rev-vdW-DF2 run on a bilayer of SnSSe (Se-Sn-S from the bottom) on SnSSe (S-Sn-Se from the bottom) in AbC BcA stacking, sites lettered from the bottom, anions in capitals (remark: not checked against measurements) finished: interlayer shear frequency ωS in the rigid-layer model = 13.8 cm^-1, out-of-plane rigid-layer mode frequency = 27.9 cm^-1